{"formula": "brookite TiO2", "case": "neutral oxygen vacancy defect, 8c site (0.18, 0.51, 0.35), under O-rich conditions", "xc": "DFT-r2SCAN", "formation energy before geometry optimization [eV]": 5.80, "net moment change [μ_B]": 0.0}
{"formula": "Pb2SmAl3O8", "sg": "Pn-3m", "case": "thallium at the lead position", "xc": "r2SCAN with HSE06 band edges", "remark": "further charges may be stable; The perfect crystal gains by a distortion that a defect or a carrier set off in another calculation, so it is probably unstable at 0 K, and these numbers are for the undistorted form; 4f levels left out", "charge-state transition level (+/-) referenced to the VBM [eV]": 1.27, "charge-state transition level (+/-) under the CBM [eV]": 2.80}
{"formula": "Ba2Ho(BO3)2Cl", "sg": "P2_1/m", "case": "magnesium at the holmium position", "xc": "DFT-HSE06", "remark": "further charges may be stable; 4f levels left out", "acceptor ionization energy (0/-) [eV]": 0.82, "charge-state transition level (0/-) under the CBM [eV]": 5.00}
{"formula": "Ca6Ir2Ag", "sg": "Immm", "case": "neutral silver vacancy defect, Wyck. 2b, frac. coords. 0 0.5 0.5, Ag-rich environment", "xc": "DFT-r2SCAN", "formation energy before geometry optimization [eV]": 1.36, "net moment change [μ_B]": 0.0}
{"formula": "Cd4TeSe3", "sg": "Pmm2", "case": "(010) surface, ending in CdSe over CdSe and CdSe, from the bulk band edges", "xc": "DFT-HSE06", "ionization energy [eV]": 5.92}
{"formula": "SnO", "sg": "P4/nmm", "case": "V migration by the interstitial mechanism, tetragonal, charge +2, unpaired electrons: 3", "xc": "DFT-HSE06", "migration energy for two-dimensional diffusion in the (0 0 1) plane [eV]": 1.30}
{"formula": "rock-salt CrN", "case": "(311) facet, outermost layer half a layer of N, subsurface Cr, from the bulk band edges", "xc": "DFT-r2SCAN", "CBM depth below vacuum [eV]": 4.67}
{"formula": "Ca3WO6", "sg": "P21/c", "xc": "DFT-r2SCAN", "formation energy [eV/atom]": -3.06, "experimental value": "formation enthalpy = -2930.5 kJ/mol (298 K)"}
{"formula": "Co3InSnS2", "sg": "R-3m", "case": "O on S's site, in the growth that favours it most", "xc": "r2SCAN with HSE06 band edges", "E_form (E_F at midgap) [eV]": 1.14}
{"formula": "orthorhombic FeS2", "case": "self-trapped electron polaron", "xc": "DFT-r2SCAN", "remark": "no self-trapped carrier was found", "polaron binding energy [eV]": 0.00}
{"formula": "RuSn2", "sg": "I4/mcm", "case": "(101) facet, outermost layer Sn, subsurface Ru", "xc": "DFT-r2SCAN", "mean in-plane tensile surface stress [N/m]": 1.6}
{"formula": "PbZrxHf1−xO3 (x = 0.5)", "sg": "Pbam", "case": "random solid solution", "xc": "DFT-r2SCAN", "formation energy [eV/atom]": -2.74}
{"formula": "K2GeF6", "sg": "P-3m1", "case": "arsenic at the germanium position", "xc": "r2SCAN with HSE06 band edges", "remark": "further charges may be stable", "charge-state transition level (+/-) referenced to the VBM [eV]": 5.60, "charge-state transition level (+/-) under the CBM [eV]": 3.14}
{"formula": "Ca3InP3", "sg": "Pnma", "case": "indium on the phosphorus site, growth environment most conducive to this defect, lattice site 4c (0.05, 0.25, 0.37)", "xc": "r2SCAN with HSE06 band edges", "defect formation energy ΔH_D,q (q = +4, E_F = E_V) [eV]": 1.83, "defect formation energy ΔH_D,q (q = +3, E_F = E_V) [eV]": 1.78, "defect formation energy ΔH_D,q (q = +2, E_F = E_V) [eV]": 1.68, "defect formation energy ΔH_D,q (q = +1, E_F = E_V) [eV]": 1.73, "defect formation energy ΔH_D,q (q = 0, E_F = E_V) [eV]": 2.08, "defect formation energy ΔH_D,q (q = -1, E_F = E_V) [eV]": 2.74}
{"formula": "BiMnO3", "sg": "Pnma", "xc": "DFT-r2SCAN", "d_NN(Mn–O) [Å]": 2.01, "d_NN(Bi–O) [Å]": 2.31}
{"formula": "Lu2Ru1.75Ti0.25O7", "sg": "Fd-3m", "case": "random solid solution", "xc": "DFT-HSE06", "theoretical bandgap energy [eV]": 1.65}